DFT results

Within DFT-LDA, distorted rutile molybdenum dioxide is found to have a net magnetic moment of 0.00 μB/atom.
B2 GdRh was studied in HSE06+D3, where its net magnetic moment equals 3.46 μB/atom. Experiment gives GdRh (phase not stated) a saturation moment per atom of 3.3 μB (4.2 K).
D022 TaPd3 (I4/mmm) was studied in HSE06+D3, where its net magnetic moment equals 0.00 μB/atom.
Within BLYP, pyrite-type ruthenium(IV) oxide is found to have a net magnetic moment of 0.00 μB/atom.